Within transition-state theory on r²SCAN+rVV10, the reaction BuSH → SBu* + H* (by S-H scission, opening one of the surface's Si-O bonds; BuSH = butanethiol) on α-cristobalite SiO2(101) with 4.9 single silanols per nm² (1.63 nm² cell, gas at 10 Pa) (remark: this method missed its lab check on sticking probabilities; with estimated vibrations) is found to have a log10 of the frequency factor for reaction of the adsorbed molecule in s⁻¹ at 250 °C of 11.7 and a decadic logarithm of the rate coefficient in s⁻¹ for reaction out of the adsorbed state at 250 °C of -5.6. Within transition-state theory on r²SCAN+rVV10, the reaction Hf(NMe2)4 → Hf(NMe2)3* + NMe2* (Hf(NMe2)4 = tetrakis(dimethylamido)hafnium) at a full inhibitor layer of HCOOH (bound by HCOOH → CHO2* + ½ H2; 7.4 per nm²) on bare W(110) (1.48 nm² cell, gas at 10 Pa) (remark: not checked against measurements; from a constrained structure, not a true saddle; the inhibitors move aside, over an unknown barrier; with estimated vibrations) is found to have a log10 of the frequency factor for reaction of the adsorbed molecule in s⁻¹ at 250 °C of 12.8 and a decadic logarithm of the rate coefficient in s⁻¹ for reaction out of the adsorbed state at 250 °C of -24.2.